DFT results

perovskite-type SrZrO₃ co-doped on the Zr sublattice with 1 Mg and 2 Ta per 8 formula units, most stable configuration found, fully relaxed (zero stress), space group P1̄, a ≤ b ≤ c in pseudocubic setting, single domain, clamped, 0 K; PBEsol (remark: not checked against measurements); dielectric constant along b between fields of ±1 MV/cm: 42.3; P_ind along b at 1 MV/cm: 3.66 μC/cm2; energy stored per unit volume in a 1 MV/cm field parallel to b: 1.83 J/cm³